1. Cu [Fm-3m], free-standing 1.68 nm diameter [100] nanowire, 69 atoms per repeat: RPBE on rescaled r2SCAN geometries (remark: not checked against measurements) excess energy with respect to bulk at 0 K 0.240 eV atom⁻¹, effective surface energy γ_eff at 0 K (excess energy per nominal area) 1.34 J/m2
2. formation of WO(SiCl3)Cl3 from WOCl4 and SiCl2 via gas-phase insertion: CCSD(T)//ωB97X-D3(BJ) (remark: the same calculation in ωB97M-V missed its lab check on transition metals' reaction enthalpies) heat of reaction ΔH at 298 K -162.0 kJ mol⁻¹
3. gaseous TiMeF⁺, doublet, cation of: fluoro(methyl)titanium: ωB97X-D3(BJ) Ti-C internuclear distance 2.004 Å, Ti-F internuclear distance 1.725 Å, angle subtended at Ti by C and F 119 °
4. gas-phase reaction Ti(NH2)2(NMe2)2 → Ti(NH2)(NMe2)2 + NH2: PBE0-D3(BJ) Ti-N internuclear distance to the outgoing ligand in the undissociated reactant 1.913 Å, Wiberg-Mayer bond order to the leaving group (total) 0.97, relaxed force constant of the breaking bond 298 N/m, q_Bader(leaving ligand) in the reactant -0.58 e, electronic bond dissociation energy without fragment relaxation 407 kJ mol⁻¹
5. gas-phase reaction W(CO)4 → W(CO)3 + CO: a collision-limit estimate on ωB97M(2)//PBE0-D3(BJ) (remark: not checked against measurements) log₁₀ of the upper-bound high-pressure-limit rate coefficient in s⁻¹ at 200 °C -2.7, log₁₀ of the upper-bound high-pressure-limit rate coefficient in s⁻¹ at 300 °C 0.9, log₁₀ of the upper-bound high-pressure-limit rate coefficient in s⁻¹ at 400 °C 3.4
6. amorphous In-Ga-Zn oxide (In:Ga:Zn = 10:1:1), In atom (bonded to 5 O and 1 H; to 5 O without the defect; 1.98 Å from the defect) at interstitial H (charge -1; as H on metal; nearest metals In at 1.9 Å, In at 2.0 Å, Ga at 2.8 Å, Ga at 3.0 Å and In at 3.1 Å): LAK on r2SCAN geometries (remark: such values missed their lab check, which had only other elements; a learned potential made the glass; usually not the lowest form at this charge) ¹¹⁵In NMR quadrupolar coupling parameter C_Q 169 MHz
7. cyclo[C(CH2CH3)(SiH3)CHCHCHCH] on Ru/Si-terminated RuSi(110) in the CsCl structure type: r2SCAN+rVV10//rev-vdW-DF2 (remark: the same calculation in rev-vdW-DF2 missed its lab check) energy of adsorption (negative = exothermic) -2.72 eV, formation energy w.r.t. CH4(g) + SiH4(g) + H2(g) 5.44 eV
8. Ni5Al3 [Cmmm], jump of one host Al atom into a neighboring Al vacancy, 3.31 Å jump with fractional vector 0.5, 0.06, 0, from the 4j Al site to an equivalent one, with the a axis shorter than b: LAK + a wind-force scattering model (remark: the same calculation in r2SCAN missed its lab check; its sign is often wrong in transition metals) wind effective charge–resistivity product K for current along the hop direction (negative if the atom is pushed with the electrons) 70 μΩ·cm